Crystal & Symmetry & Case & Functional & Result & measured \\
\hline
CaHgAl4Ge2 & R-3m & - & PET-OMat-S (machine-learned potential) & elastic constant C$_{44}$ 24.20 GPa; VRH Poisson's ratio 0.313; longitudinal acoustic velocity (polycrystalline average) 4.191 km s⁻¹; polycrystalline shear wave velocity 2.186 km s⁻¹; Debye temperature (elastic) 261.4 K & - \\
HgLi$_2$SiSSe$_3$ & P1 & P1 order with 50% unlike pairs & r²SCAN & average volume per atom 23.3 Å^3/atom & - \\
CuAu-type InCuS$_2$ & - & +1% uniaxial strain along [110], other dimensions held & HSE06 & calculated minimum direct band gap 1.209 eV; median photon energy hν for optical transitions 6.407 eV; strain-induced change in total energy 0.294 meV atom⁻¹; σ$_{uniaxial}$ (tensile > 0) 0.747 GPa & unstrained InCuS2 (chalcopyrite, I-42d): band gap 1.5 eV (298 K) \\
BaPdS3 & P63/mmc & - & PBE0 & calculated minimum direct band gap 1.787 eV & - \\
Zn$_2$AgMgTe$_4$ & Ama2 & - & mBEEF & calculated energy band gap 0.00 eV & - \\
K2Al2S3Te & C2 & - & r²SCAN & average volume per atom 28.0 Å^3/atom & - \\
Zr$_6$CSb & R$\bar{3}$ & - & HSE06 & average volume per atom 20.9 Å^3/atom & - \\
Cu$_6$S$_5$Se & C222 & - & HSE06 & calculated energy band gap 0.00 eV & - \\
GaNiSe$_2$ & Amm2 & - & PBEsol+DMFT & largest local d moment surviving at long times in the paramagnet 0.705 Bohr magnetons; largest instantaneous d-shell magnetic moment 1.034 Bohr magnetons; effective mass enhancement 4.552 & - \\
Sn$_6$SiC & P3m1 & - & PET-MAD-S 1.6 (machine-learned potential) & G$_{VRH}$ 21.24 GPa; Hill Young's modulus E$_H$ 55.88 GPa; elastic constant C$_{11}$ 73.59 GPa; elastic constant C$_{12}$ 36.03 GPa; elastic constant C$_{13}$ 33.36 GPa; elastic constant C$_{33}$ 106.7 GPa & - \\
MoBaSe$_3$ & P6$_3$/mmc & - & r2SCAN+SOC & density of states within about 0.2 eV of the Fermi energy 0.404 states/eV per atom; highest spin moment of any atom 1.401 Bohr magnetons; magnitude of the largest atomic orbital magnetic moment 0.045 Bohr magnetons & - \\
Sn3ZnN2 & P63/mmc & - & r²SCAN & volumetric mass density 7.432 g cm⁻³; average nearest-neighbor distance 2.503 angstrom; lattice parameter a 3.253 angstrom; lattice parameter c 21.92 angstrom; average Sn-site bond length (first coordination sphere) 2.425 angstrom & - \\